Simulation summary

r²SCAN+rVV10 run on CaY5Te6 (C2/m) finished: absorption cross section per unit volume of a small sphere in water from 400 to 700 nm = 20 μm²/μm³, absorption cross section per unit volume of a small sphere in water from 700 to 1350 nm = 24 μm²/μm³
DFT-r2SCAN run on SrCu4Zn9 (I4/mcm) finished: average Bader volume of Sr = 18.9 Å^3, average Bader volume of Cu = 14.8 Å^3, average Bader volume of Zn = 14.7 Å^3